DFT results

r2SCAN+rVV10//rev-vdW-DF2 gives SiHCl₃ adsorbate on Co/Si-terminated CoSi(100) with a preadsorbed iPr-amd density of 1.3 nm⁻² (1.56 nm² cell, iPr-amd: N,N'-diisopropylacetamidinate) (remark: the same calculation in rev-vdW-DF2 missed its lab check on clean surfaces; the slab's lower magnetic state isn't used) a chemisorption or physisorption energy (negative if bound) of -0.58 eV.

r2SCAN+rVV10 predicts that XeF2 adsorbed on fluorinated bixbyite Y2O3(111), with 3.1 bridging F per nm² (coverage 0.52 per nm², intact) (remark: not checked against measurements; at best metastable, as a reacted form is lower in r2SCAN+rVV10) has an E_slab+ads − E_slab − E_ads,free of -0.78 eV.

optB88-vdW//rev-vdW-DF2 gives AlBrI₂ on Al-terminated D0₂₃-ZrAl₃(110) (remark: the same calculation in rev-vdW-DF2 missed its lab check; some starts fell apart, so it may be short-lived) a chemisorption or physisorption energy (negative if bound) of -2.52 eV and a reaction energy to form it from solid aluminum and gaseous HBr, HI and H₂ of -5.57 eV.

r2SCAN+rVV10 predicts that SiH₃(NiPr₂) on anatase TiO₂(101) after fluorination to 5.2 terminal and 5.2 bridging F per nm² (0.86 intact molecules per nm²) (remark: not checked against measurements; the gap nearly closes, so it's sensitive to the cell and method) has an E_slab+ads − E_slab − E_ads,free of -0.83 eV.

optB88-vdW//rev-vdW-DF2 predicts that Si₂H₆ on Si-terminated tetragonal MoSi₂(112) with 8.1 preadsorbed Cl atoms per nm² (slab area 1.24 × 10⁻¹⁴ cm² per cell) (remark: the same calculation in rev-vdW-DF2 missed its lab check on clean surfaces; the surface itself rearranges; the layer has a lower arrangement that the search missed; may include a further rebuilding of the surface) has a chemisorption or physisorption energy (negative if bound) of -0.50 eV and a shift in adsorption energy vs. the clean surface (positive if weaker) of -0.04 eV.

RPBE-D3//r2SCAN+rVV10 gives iPrOH adsorbed on Si(111), with one Cl on each top Si atom (0.87 intact molecules per nm²) (remark: not checked against measurements) an E_slab+ads − E_slab − E_ads,free of -0.24 eV.

rev-vdW-DF2//r2SCAN+rVV10 predicts that Zr(NEtMe)4 adsorbed on GaN(0001), with OH on three in four of the top Ga atoms and H2O on the rest (coverage 0.95 per nm², intact) (remark: not checked against measurements; the slab has an unscreened polarization field; the surface is metastable, as it has a lower form; at best metastable, as a reacted form is lower in r2SCAN+rVV10) has an E_slab+ads − E_slab − E_ads,free of -0.77 eV.

RPBE-D3//r2SCAN+rVV10 gives SiMe3(NMe2) adsorbed on AlN(10-10), with one F on each top Al and one H on each top N (1.08 intact molecules per nm²) (remark: not checked against measurements) an E_slab+ads − E_slab − E_ads,free of -0.61 eV.

RPBE-D3//r2SCAN+rVV10 predicts that iPrOH adsorbed on bare monoclinic HfO2(001) (0.95 intact molecules per nm²) (remark: the surface is metastable, as it has a lower form; at best metastable, as a reacted form is lower in r2SCAN+rVV10; a bond of the surface opens) has an E_slab+ads − E_slab − E_ads,free of -1.80 eV.

rev-vdW-DF2 predicts that atomic Cl adsorbed on Ni/Si-terminated NiSi(111) precovered with 1.7 CH2CHCH2 per nm² (1.16 nm² cell) (remark: this method missed its lab check on clean surfaces) has a chemisorption or physisorption energy (negative if bound) of -3.91 eV and a shift in adsorption energy vs. the clean surface (positive if weaker) of -0.07 eV.

RPBE//rev-vdW-DF2 gives SiH₂Cl₂ on Si-terminated tetragonal WSi₂(112) with 18.5 preadsorbed W atoms per nm² (slab area 1.24 × 10⁻¹⁴ cm² per cell) (remark: the same calculation in rev-vdW-DF2 missed its lab check on clean surfaces; the surface itself rearranges; an adsorbed state may be short-lived; it may split as it lands; the layer is metastable) a chemisorption or physisorption energy (negative if bound) of -2.82 eV.

optB88-vdW//rev-vdW-DF2 predicts that adsorbed CH₃ on CoAl(110) (mixed Al/Co termination, CO precoverage 6.6 nm⁻²) (slab area 0.91 × 10⁻¹⁴ cm² per cell) (remark: the same calculation in rev-vdW-DF2 missed its lab check on clean surfaces) has a chemisorption or physisorption energy (negative if bound) of -1.87 eV and a shift in adsorption energy vs. the clean surface (positive if weaker) of 0.30 eV.

RPBE-D3//r2SCAN+rVV10 gives hexafluorobutadiene adsorbed on bare hexagonal La2O3(0001) (0.83 intact molecules per nm²) (remark: not checked against measurements; at best metastable, as a reacted form is lower in r2SCAN+rVV10) an E_slab+ads − E_slab − E_ads,free of -1.10 eV.

rev-vdW-DF2 gives Al(N(CH3)2)3 adsorbed on Al-terminated θ-CuAl2(001) precovered with 2.2 acac per nm² (1.83 nm² cell, acac: acetylacetonate) (remark: this method missed its lab check on clean surfaces; the surface itself rearranges; the layer rearranges into a higher form than its reference, and a lower one may exist; the layer has a lower arrangement that the search missed) a chemisorption or physisorption energy (negative if bound) of -1.37 eV and a shift in adsorption energy vs. the clean surface (positive if weaker) of 1.31 eV.

optB88-vdW//rev-vdW-DF2 predicts that HCOOH adsorbed on Mo(110) already carrying 2.9 (CH₃)₃CN adsorbates per square nanometre (slab area 1.75 × 10⁻¹⁴ cm² per cell) (remark: the same calculation in rev-vdW-DF2 missed its lab check on clean surfaces) has a chemisorption or physisorption energy (negative if bound) of -1.30 eV.

r2SCAN+rVV10//rev-vdW-DF2 predicts that Si₂Cl₆ adsorbed on F-precovered (15.7 nm⁻²) Si-terminated TaSi₂(101̄2) (slab area 1.53 × 10⁻¹⁴ cm² per cell) (remark: the same calculation in rev-vdW-DF2 missed its lab check on clean surfaces; the surface itself rearranges; the layer rearranges into a lower form than its reference; the layer has a lower arrangement that the search missed; the search may have missed a lower arrangement of the layer; may include a further rebuilding of the surface) has a chemisorption or physisorption energy (negative if bound) of -0.47 eV and a shift in adsorption energy vs. the clean surface (positive if weaker) of 0.07 eV.